Calculations on one He atom in a-Y2Si2O7 (solute at rest in its lowest-energy site in one amorphous cell, centred 2.51 Å from the nearest atom of the solute-free host, minimum solute–host separation r(He–O) = 2.54 Å) with r²SCAN+rVV10 (remark: a learned potential made the glass) yield a net charge on the He atom by Bader partitioning of -0.02 e, a maximum displacement magnitude among the glass matrix atoms of 0.03 angstrom and a glass deformation energy E_def of 0.00 eV. With HSE06, we obtain for S on Si's site next to Sb on Si's site in diamond cubic Si [Fd-3m] (charge 0, spin 1/2, about C3v symmetry, nucleus: Si with 4 Si at 2.36 Å, 4.46 Å from the atom with the most spin, mean of 3 alike) (remark: the cell is far too small for this state; the isotropic part lacks core polarization) an isotropic HFCC of ²⁹Si of -13.9 MHz and an anisotropic ²⁹Si hyperfine constant b (A∥ = a + 2b) of 0.05 MHz. Calculations on one Ar atom in a-As2Se3 (solute at rest in its lowest-energy site in one amorphous cell, centred 3.25 Å from the nearest atom of the solute-free host, minimum solute–host separation r(Ar–Se) = 3.57 Å) with r²SCAN+rVV10 (remark: a learned potential made the glass) yield a highest harmonic vibrational wavenumber of the guest in the rigid glass of 100 cm⁻¹, a 2nd highest guest harmonic frequency in the frozen-host approximation of 60 cm⁻¹ and a 3rd largest harmonic wavenumber of the guest species with the host immobilized of 40 cm⁻¹. Calculations on Al- and P-codoped o-HfO2 (Pca2₁), Al at 3.12% and P at 3.12% of the cation sublattice (σ = 0, Hf30AlPO64 SQS (one configuration), monodomain, direction 1 = longest axis, direction 3 = +P defined from the fluorite structure) with LDA (remark: not checked against measurements; a more distorted form of the stress-free polar phase is lower) yield a second-order elastic constant C44 of 83 GPa, a second-order elastic constant C55 of 84 GPa and a second-order elastic constant C66 of 121 GPa. With harmonic transition-state theory on optB88-vdW//rev-vdW-DF2, we obtain for WF6* + H* -> WF5* + HF* on W (110) (remark: the same calculation in rev-vdW-DF2 missed its lab check on barriers; an adsorbed state has a lower form, perhaps behind a barrier; only an estimate, as no saddle converged; further bonds break past the saddle) a base-10 logarithm of the per-site forward rate constant in s⁻¹ at 200 °C and unit coverages of 4.4, a base-10 logarithm of the per-site forward rate constant in s⁻¹ at 300 °C and unit coverages of 5.9 and a base-10 logarithm of the per-site forward rate constant in s⁻¹ at 400 °C and unit coverages of 6.9. Calculations on a Ga atom (neighbours O at 1.83, 1.84 and 1.85 Å; H at 1.62 Å; nearest metal Ga at 3.08 Å; 1.62 Å from the defect) at an O vacancy with one H 3.1 Å away (charge -1; as H on metal; the missing O was bonded to 2 Ga and 1 Zn; the metals nearest to the vacant site are In at 1.8 Å, Zn at 2.1 Å, Ga at 2.7 Å, In at 3.0 Å and Ga at 3.1 Å) in a-InGaZnO (In:Ga:Zn = 1:1:2) with r²SCAN (remark: not checked against measurements; a learned potential made the glass; it may ionize in a larger cell; metals trap two of the electrons, and in HSE06 such forms are almost never as stable as charge +1; without the cell's charged background, about 0.2 eV higher per unit of positive charge; with the core hole its sign may differ) yield a Ga 1s binding energy shift in the initial-state approximation, relative to the Ga mean in the pristine film of 0.00 eV and a Ga 1s binding energy shift in the initial-state approximation, relative to the same atom without the defect of 0.36 eV. With DD-PBE0 on HSE06 geometries, we obtain for the complex formed by Ga incorporated on the Al sublattice and Mg incorporated on the Al sublattice in θ-aluminum(III) oxide (charge +1, spin 1, on the Al site with 4 O at a mean 1.77 Å and the Al site with 6 O at a mean 1.93 Å, about C1 symmetry, nucleus: O with 2 Al at 1.83 to 1.97 Å and 1 Mg at 2.10 Å, 3.18 Å from the atom with the most spin) an isotropic ¹⁷O HFCC of -29.2 MHz, an anisotropic part b of the ¹⁷O hyperfine interaction (A∥ = a_iso + 2b) of -64.7 MHz, an electric quadrupole interaction constant eQV_zz/h of O-17 of -14.9 MHz and a site spin magnetisation (Voronoi-cell integration) of 0.862 electrons. With rev-vdW-DF2//r²SCAN+rVV10, we obtain for a neutral Te atom on Si's site in clean Si(001)-2×1 with its outermost two layers replaced by Ge (surface cell area 2.36 nm²) (remark: r2SCAN+rVV10 missed its lab check; its electronic state is in doubt; may include the trapping of the dopant's carrier) an energy of the atom in the fourth layer between the dimer rows relative to the ninth layer of -0.52 eV.